Calculated properties

zircon-type ZrSiO4, O-site vacancy adjacent to an O-site vacancy, charge -1, spin 1/2, about C2 symmetry, nucleus: O with 1 Si at 1.62 Å and 2 Zr at 2.13 to 2.26 Å, 3.96 Å from the atom with the most spin, mean of 2 alike / PBEsol on HSE06 geometries (remark: this charge is never the stable one) / isotropic ¹⁷O HFCC: -9.29 MHz / anisotropic ¹⁷O hyperfine coupling constant b (A∥ = a + 2b): -1.36 MHz / N↑ − N↓ in the atom's Voronoi cell: 0.022 electrons
a free-standing (101) film of 6 cation layers cut from anatase (I41/amd) TiO2, 2×1 cell, bare, doped with 2 Sm for Ti and 1 O vacancy per 39 Å² cell, dopants in the outermost cation layer / r2SCAN+rVV10 (remark: not checked against measurements) / average bond-vector distortion on doping, cation layer 1 counted from the dopant side: 0.86 Å / average bond-vector distortion on doping, cation layer 2 counted from the dopant side: 0.29 Å / average bond-vector distortion on doping, cation layer 3 counted from the dopant side: 0.08 Å / average bond-vector distortion on doping, cation layer 4 counted from the dopant side: 0.04 Å / average bond-vector distortion on doping, cation layer 5 counted from the dopant side: 0.02 Å / average bond-vector distortion on doping, cation layer 6 counted from the dopant side: 0.01 Å
gas-phase protolysis Nb((CH3)3CN)(N(CH3)2)3 + HI → Nb((CH3)3CN)(N(CH3)2)2I + HN(CH3)2 / r2SCAN-D4//ωB97X-D3(BJ) (remark: the same calculation in ωB97M-V missed its lab check on transition metals' reaction enthalpies) / molar reaction enthalpy ΔrH at T = 298 K: -99.5 kJ/mol
CuAu-I ordered InGaAs2 (P-4m2, no. 115), substitutional Pt impurity at the Ga site, In and Ga in alternate (001) planes (the real alloy is mostly random), charge -1, atom: Ga with 4 As at 2.43 to 2.49 Å, 4.3 Å from the defect / HSE06 ΔSCF on r2SCAN geometries (remark: such values missed their lab check, which had only other elements; one k-point can split like atoms by about 0.3 eV) / Ga 2p core-level shift (CLS) referenced to the ideal bulk crystal: -0.41 eV
perovskite BaTiO3 with 4 Sr for Ba and 4 Zr for Ti in 8 formula units, one quasi-random cell, stress-free, space group P1, pseudocubic axes a ≤ b ≤ c, single domain at 0 K and fixed strain / PBEsol (remark: the same calculation in r2SCAN+rVV10 missed its lab check; the cell is polar, so this may be a frozen ferroelectric's response) / average static dielectric constant: 69.2 / static relative permittivity along the a axis: 74.1 / total (electronic + ionic) dielectric constant along b: 73.8 / c-axis static κ: 59.8
substrate-free ZrO2 film 6 cation layers thick, cut parallel to the (001) plane of the monoclinic P21/c crystal, (2×1) surface supercell, unpassivated, 1 Mg_Zr + 1 V_O per 54 Å², dopants in the top cation layer / PBEsol on r2SCAN+rVV10 geometries (remark: not checked against measurements) / energy of solution of Mg from B1 MgO, releasing monoclinic ZrO2: 0.104 eV per Mg / change in vacuum-level offset upon doping (face nearer the dopants minus far face): -0.53 eV
gaseous Cu4(C3H9O3P)4(O2CCF3)4 in the saturated vapor over solid Cu4(C3H9O3P)4(O2CCF3)4 (C3H9O3P has SMILES COP(OC)OC), crystalline molecular solid, P-1, 2 formula units per primitive unit cell, crystallographic disorder removed in the model / r2SCAN+rVV10//rev-vdW-DF2 (remark: the same calculation in rev-vdW-DF2 missed its lab check on differences between like compounds; melting and decomposition are ignored) / vapor mole fraction yi at P_sat = 1 Torr: 0.0027
zircon-type HfSiO4, Ag at an interstitial site / r2SCAN with HSE06 band edges (remark: a lower state may be missing; less sure for a partly filled d or f shell; the carriers may be the host's own; an unsure finite-size correction; a charge may not be stable; the host's gap may be too narrow) / (3+/2+) triple donor level above the valence band: 0.50 eV / (3+/2+) triple donor level below the conduction band: 6.74 eV